Computed values

* Fe4V5B2 [Cmmm]: DFT (r2SCAN) mass density 6.68 g cm⁻³, ΔE vs. competing phases 114 meV atom⁻¹, atomization energy per atom 5.26 eV per atom, density of states at the Fermi level 0.63 per eV per atom